Computed values

## FeCo$_3$Ge in Cmcm, (001) facet, 7.9 Å film
optB88-vdW results
density of states within about 0.2 eV of the Fermi level: 0.982 states/eV per atom
spin polarisation near the Fermi level: -56.45 %
largest spin moment on one atom: 2.932 μB

## Sc$_4$ZrRu$_5$ in P4/mmm, (101) facet, 12.5 Å film
MS1 results
work function: 3.4 eV